Calculated properties

Within RPBE//rev-vdW-DF2, the reaction Ru(EtCp)(dmpd)* + H* → Ru(dmpd)* + EtCpH* on Ru(0001) (EtCpH: 1-ethylcyclopentadiene, dmpd: 2,4-dimethylpentadienyl) (remark: this method puts whole depositions too far uphill; an adsorbed state has a lower form, perhaps behind a barrier) is found to have a ΔE_r (each adsorbed species calculated separately) of -0.71 eV.